Simulation summary

According to ωB97X-D3(BJ), gaseous GeCl4(PMe3) (name: tetrachloro(trimethylphosphine)germanium) has a Hirshfeld charge on the Ge atom of 0.34 e, a least positive Hirshfeld charge on one Cl atom of -0.21 e, a most positive Hirshfeld charge on one Cl atom of -0.17 e and a Hirshfeld charge on the trimethylphosphine ligand of 0.38 e.

According to ωB97X-D3(BJ), gaseous GeMe(OMe)2⁻ (singlet, anion of: dimethoxo(methyl)germanium) has a Hirshfeld charge on the Ge atom of 0.04 e, a Hirshfeld charge on the methyl ligand of -0.26 e and a Hirshfeld charge on each methoxo ligand of -0.39 e.

At the ωB97X-D3(BJ) level, gaseous GeCl2(OH)2⁻ (doublet, anion of: dichlorodihydroxygermane) shows a Hirshfeld charge on the Ge atom of 0.29 e, a least positive Hirshfeld charge on one Cl atom of -0.44 e, a most positive Hirshfeld charge on one Cl atom of -0.33 e, a Hirshfeld charge on each hydroxo ligand of -0.26 e, a Hirshfeld spin population on the Ge atom of 0.53 and a lowest Hirshfeld spin population on one Cl atom of 0.17.

According to ωB97X-D3(BJ), gaseous GeMe3(StBu)⁻ (doublet, anion of: (tert-butanethiolato)trimethylgermane) (remark: the ion is at best metastable) has a Hirshfeld charge on the Ge atom of 0.19 e, a least positive Hirshfeld charge on one methyl ligand of -0.25 e, a most positive Hirshfeld charge on one methyl ligand of -0.21 e, a Hirshfeld charge on the tert-butanethiolato ligand of -0.52 e, a Hirshfeld spin population on the Ge atom of 0.43 and a lowest Hirshfeld spin population on one methyl ligand of 0.02.

According to ωB97X-D3(BJ), gaseous GeF4(NCMe)⁺ (doublet, in loosely held pieces, cation of: (acetonitrile)tetrafluorogermanium) has a Hirshfeld charge on the Ge atom of 0.80 e, a least positive Hirshfeld charge on one F atom of -0.15 e, a most positive Hirshfeld charge on one F atom of 0.12 e, a Hirshfeld spin population on the Ge atom of 0.01, a lowest Hirshfeld spin population on one F atom of 0.00 and a highest Hirshfeld spin population on one F atom of 0.99.

According to ωB97X-D3(BJ), gaseous GeClI2⁺ (singlet, cation of: chlorodiiodogermyl radical) has a Hirshfeld charge on the Ge atom of 0.47 e, a Hirshfeld charge on the Cl atom of 0.04 e and a Hirshfeld charge on each I atom of 0.24 e.

According to ωB97X-D3(BJ), gaseous GeF⁺ (singlet, cation of: fluorogermylidyne radical) has a Hirshfeld charge on the Ge atom of 1.12 e and a Hirshfeld charge on the F atom of -0.12 e.

According to ωB97X-D3(BJ), gaseous GeH3F (name: fluorogermane) has a Hirshfeld charge on the Ge atom of 0.41 e, a Hirshfeld charge on each H atom of -0.05 e and a Hirshfeld charge on the F atom of -0.26 e.

According to ωB97X-D3(BJ), gaseous GeCl4(PMe3)⁻ (doublet, anion of: tetrachloro(trimethylphosphine)germanium) has a Hirshfeld charge on the Ge atom of 0.21 e, a least positive Hirshfeld charge on one Cl atom of -0.36 e, a most positive Hirshfeld charge on one Cl atom of -0.26 e, a Hirshfeld charge on the trimethylphosphine ligand of 0.11 e, a Hirshfeld spin population on the Ge atom of 0.36 and a lowest Hirshfeld spin population on one Cl atom of 0.03.

According to ωB97X-D3(BJ), gaseous GeHEt2⁺ (singlet, cation of: diethylhydridogermanium) has a Hirshfeld charge on the Ge atom of 0.71 e, a Hirshfeld charge on the lone H on the central Ge of 0.00 e and a Hirshfeld charge on each ethyl ligand of 0.14 e.

According to ωB97X-D3(BJ), gaseous GeCpMe3⁻ (doublet, in loosely held pieces, anion of: (cyclopentadienyl)trimethylgermane) (remark: the ion is at best metastable) has a Hirshfeld charge on the Ge atom of 0.27 e and a Hirshfeld spin population on the Ge atom of 0.55.

At the ωB97X-D3(BJ) level, gaseous GeMe2I2⁻ (doublet, anion of: diiododimethylgermane) shows a Hirshfeld charge on the Ge atom of 0.15 e, a Hirshfeld charge on each methyl ligand of -0.18 e, a Hirshfeld charge on each I atom of -0.40 e, a Hirshfeld spin population on the Ge atom of 0.46, a Hirshfeld spin population on each methyl ligand of 0.06 and a Hirshfeld spin population on each I atom of 0.21.

According to ωB97X-D3(BJ), gaseous GeH(OMe)3 (name: trimethoxygermane) has a Hirshfeld charge on the Ge atom of 0.57 e, a Hirshfeld charge on the lone H on the central Ge of -0.03 e and a Hirshfeld charge on each methoxo ligand of -0.18 e.

According to ωB97X-D3(BJ), gaseous GeF3(NH2)⁺ (doublet, cation of: aminotrifluorogermane) has a Hirshfeld charge on the Ge atom of 0.87 e, a Hirshfeld charge on each F atom of -0.14 e, a Hirshfeld charge on the amido ligand of 0.55 e, a Hirshfeld spin population on the Ge atom of 0.04, a Hirshfeld spin population on each F atom of 0.00 and a Hirshfeld spin population on the amido ligand of 0.95.

At the ωB97X-D3(BJ) level, gaseous GeOI2⁺ (doublet, cation of: diiodooxogermanium) shows a Hirshfeld charge on the Ge atom of 0.54 e, a Hirshfeld charge on the O atom of -0.09 e, a Hirshfeld charge on each I atom of 0.27 e, a Hirshfeld spin population on the Ge atom of 0.02, a Hirshfeld spin population on the O atom of 0.92 and a Hirshfeld spin population on each I atom of 0.03.

According to ωB97X-D3(BJ), gaseous GeCl4(NMe3) (name: tetrachloro(trimethylamine)germanium) has a Hirshfeld charge on the Ge atom of 0.41 e, a least positive Hirshfeld charge on one Cl atom of -0.22 e, a most positive Hirshfeld charge on one Cl atom of -0.12 e and a Hirshfeld charge on the trimethylamine ligand of 0.18 e.